Computed values

When Be2Ge2SbP3 (C2) is calculated with the Bethe-Salpeter equation for an X-ray absorption spectrum (on r²SCAN's bands), the Bethe–Salpeter Be 1s photoabsorption cross section at the lowest-energy peak is 4.70 Mb.

When Zn3BeS4 (R3m) is calculated with the Bethe-Salpeter equation for an X-ray absorption spectrum (on r²SCAN's bands), the Bethe–Salpeter Be 1s photoabsorption cross section at the lowest-energy peak is 14.3 Mb.